Computed values

Cu2Ga4As2SeS3 (space group C2) / DFT-PBEsol / modulus of rigidity (Hill average) 36.90 GPa / Young's modulus (Voigt–Reuss–Hill average) 95.39 GPa / highest Γ-point phonon frequency of the simulation cell 335.9 cm^-1 / CuGa2AsSe2–CuGa2AsS2 mixing energy (I-4m2 endmembers as reference) 0.583 meV/atom / ν (Hill average) 0.293 / longitudinal sound velocity vl (polycrystalline) 5.019 km/s
trigonal magnesium thorium iodide (MgThI6) (space group P-31m) / SevenNet-l3i5+D3(BJ) (machine-learned potential) / modulus of rigidity (Hill average) 5.47 GPa / Young's modulus (Voigt–Reuss–Hill average) 13.96 GPa / C11 18.34 GPa / C12 4.91 GPa / C13 2.92 GPa / C33 39.90 GPa
CuAlBr4 (space group I-4) / DFT-PBEsol / modulus of rigidity (Hill average) 7.10 GPa / Young's modulus (Voigt–Reuss–Hill average) 16.92 GPa / C11 14.92 GPa / C12 1.57 GPa / C13 9.10 GPa
orthorhombic ordered Co2Ga0.5Al0.5Sn (space group Pmmm) / PET-OMat-S (machine-learned potential) / modulus of rigidity (Hill average) 52.72 GPa / Young's modulus (Voigt–Reuss–Hill average) 140.8 GPa / highest Γ-point phonon frequency of the simulation cell 288.1 cm^-1 / Co4GaAl3–Co4GaSn3 mixing energy (Pmmm endmembers as reference) 30.05 meV/atom / ν (Hill average) 0.335 / longitudinal sound velocity vl (polycrystalline) 4.984 km/s
trigonal ordered Zn0.75Cd0.25At2 (space group P-3m1) / PET-MAD-S 1.6+D3(BJ) (machine-learned potential) / modulus of rigidity (Hill average) 10.25 GPa / Young's modulus (Voigt–Reuss–Hill average) 26.74 GPa / C11 46.11 GPa / C12 22.12 GPa / C13 10.92 GPa / C33 31.94 GPa
rhombohedral zinc gallium aluminum oxide (Zn3GaAlO6) (space group R3m) / MACE-MPA-0 (machine-learned potential) / modulus of rigidity (Hill average) 50.07 GPa / Young's modulus (Voigt–Reuss–Hill average) 136.0 GPa / C11 224.5 GPa / C12 152.9 GPa / C13 97.85 GPa / C33 286.1 GPa
trigonal ordered Hg0.25Mg0.75S0.25Te0.75 (space group P3m1) / MACE-MPA-0 (machine-learned potential) / modulus of rigidity (Hill average) 13.42 GPa / Young's modulus (Voigt–Reuss–Hill average) 35.90 GPa / C11 58.69 GPa / C12 32.57 GPa / C13 24.04 GPa / C33 53.82 GPa
orthorhombic palladium silicide (Pd4Si) (space group Cmmm) / PET-OMat-S (machine-learned potential) / modulus of rigidity (Hill average) 46.31 GPa / Young's modulus (Voigt–Reuss–Hill average) 126.1 GPa / ν (Hill average) 0.362 / longitudinal sound velocity vl (polycrystalline) 4.698 km/s / shear sound speed (polycrystalline) 2.186 km/s / ΘD (elastic) 293.6 K; vs observed: Pd4Si (amorphous): shear modulus 35.5 GPa (293 K), Young's modulus 87.9 GPa (298 K, pulse-echo), Poisson's ratio 0.41
triclinic BeAg2SnTe3Se (space group P1) / MACE-MPA-0 (machine-learned potential) / modulus of rigidity (Hill average) 14.30 GPa / Young's modulus (Voigt–Reuss–Hill average) 38.46 GPa / highest Γ-point phonon frequency of the simulation cell 437.8 cm^-1 / BeAg2SnSe4–BeAg2SnTe4 mixing energy (I-4 endmembers as reference) 6.760 meV/atom / ν (Hill average) 0.345 / longitudinal sound velocity vl (polycrystalline) 3.256 km/s
HfMoGe2 (space group Imm2) / PET-OMat-S (machine-learned potential) / modulus of rigidity (Hill average) 26.54 GPa / Young's modulus (Voigt–Reuss–Hill average) 74.61 GPa / ν (Hill average) 0.406 / longitudinal sound velocity vl (polycrystalline) 4.194 km/s / shear sound speed (polycrystalline) 1.672 km/s / ΘD (elastic) 213.8 K
Mg4ZnSe2Te3 (space group R3m) / PET-OMat-S (machine-learned potential) / modulus of rigidity (Hill average) 13.86 GPa / Young's modulus (Voigt–Reuss–Hill average) 37.06 GPa / C11 57.68 GPa / C12 27.17 GPa / C13 25.30 GPa / C33 70.20 GPa
hexagonal LaHAt2 (space group P63/mmc) / rVV10 / modulus of rigidity (Hill average) 14.61 GPa / Young's modulus (Voigt–Reuss–Hill average) 36.95 GPa / C11 64.41 GPa / C12 18.28 GPa / C13 11.18 GPa
tetragonal LaGaO2S (space group P4mm) / rVV10 / modulus of rigidity (Hill average) 43.28 GPa / Young's modulus (Voigt–Reuss–Hill average) 112.3 GPa / C11 157.6 GPa / C12 91.08 GPa / C13 54.95 GPa
trigonal ordered CdS0.25Se0.5Te0.25 (space group P3m1) / DFT-PBEsol / modulus of rigidity (Hill average) 14.38 GPa / Young's modulus (Voigt–Reuss–Hill average) 39.37 GPa / C11 69.88 GPa / C12 42.53 GPa / C13 36.00 GPa / C33 80.55 GPa
rhombohedral CdGa4Sb4Se (space group R3m) / PET-OMAD-S (machine-learned potential) / modulus of rigidity (Hill average) 23.80 GPa / Young's modulus (Voigt–Reuss–Hill average) 61.29 GPa / C11 85.09 GPa / C12 32.12 GPa / C13 26.41 GPa / C33 92.90 GPa
Cd3HgS2Se2 (space group R3m) / DFT-PBEsol / modulus of rigidity (Hill average) 15.88 GPa / Young's modulus (Voigt–Reuss–Hill average) 43.51 GPa / C11 82.37 GPa / C12 44.84 GPa / C13 40.18 GPa / C33 88.09 GPa